Calculated properties

formula & symmetry & system & functional & ⁷Li isotropic hyperfine coupling constant [MHz] & axial component b of the ⁷Li hyperfine tensor (A∥ = A$_{iso}$ + 2b) [MHz] & C$_Q$(⁷Li) [MHz] & Voronoi atomic spin population ρ [electrons] \\
\hline
β-Ga$_2$O$_3$ & C2/m & defect pair of a lithium-on-gallium substitution and a silicon-on-gallium substitution, charge 0, spin 1/2, on the Ga site with 4 O at a mean 1.84 Å and the Ga site with 4 O at a mean 1.84 Å, about C1 symmetry, nucleus: Li with 4 O at 1.86 to 1.99 Å, part of the defect, 1.99 Å from the atom with the most spin & PBEsol on HSE06 geometries & -2.46 & 1.77 & 0.16 & -0.003 \\
α-GaN & - & defect pair of a lithium-on-gallium substitution and a scandium-on-gallium substitution, charge 0, spin 1, about Cs symmetry, nucleus: Li with 4 N at 1.93 to 2.22 Å, part of the defect, 2.22 Å from the atom with the most spin & PBEsol on HSE06 geometries & -5.46 & -0.79 & 0.24 & 0.040 \\